Simulation summary

formula & system & theory & remark & ΔE_rxn per added molecule, 4 → 4.7 nm⁻² [eV] & ΔE_rxn per added molecule, 4.7 → 5.4 nm⁻² [eV] & ΔE_rxn per added molecule, 5.4 → 6.1 nm⁻² [eV] & ΔE_rxn per added molecule, 6.1 → 6.7 nm⁻² [eV] \\
\hline
Cu(111) (clean surface) & inhibitor layer of methanethiol (bound by MeSH → CH3S* + ½ H2), in-plane cell area 1.48 nm² & optB88-vdW//r²SCAN+rVV10 & r2SCAN+rVV10 missed its lab check on layers' densities and losses & -1.06 & -1.00 & -1.03 & 0.41 \\